DFT results

compound & symmetry & method & mean density of states in a window of roughly ±0.4 eV centred on E$_F$ [states/eV per atom] \\
\hline
Ag$_3$Pt$_5$ & #8 & hybrid DFT (HSE06) & 0.557 \\
Rh$_5$ScTi$_4$ & #123 & DFT (PBEsol) & 1.054 \\